Q: What does rev-vdW-DF2 give for IrF₃ adsorbed on the Ir (111) facet?
A: The adsorption zero-point energy difference, adsorbed minus free state is 0.03 eV, the net QTAIM charge on the adsorbate is -0.64 e, the work function shift on adsorption at 1 adsorbate per 1.03 nm² is 0.72 eV and the highest harmonic vibrational frequency of the adsorbate is 599 cm⁻¹.

Q: What does r2SCAN meta-GGA give for B-doped wurtzite GaN with B on 8.33% of cation sites ((0001) thin film under +2% biaxial strain, one quasirandom Ga₄₄B₄N₄₈ supercell) (remark: not checked against measurements)?
A: The static dielectric constant perpendicular to c at fixed strain is 10.62 and the static dielectric constant parallel to c at constant strain, ε∥^S is 11.13.